First-principles data

compound	space group	method	remark	highest phonon wavenumber at q = 0 (without LO–TO splitting) [1/cm]
WPt3In2	P4/mmm	HSE06	without LO-TO splitting	162